[r²SCAN+rVV10 with HSE06 band edges] Fm-3m Li2Se(110) on R-3 Ba2BiSbO6(11-20): valence band lineup (Li2Se measured from Ba2BiSbO6) = 0.539 eV, conduction band lineup (Li2Se measured from Ba2BiSbO6) = 1.51 eV
[r²SCAN+rVV10] B2 VTc(100)/monoclinic Ga2Se3(010) interface: shortest interatomic distance across the interface = 2.40 Å, interfacial dipole = -0.463 eV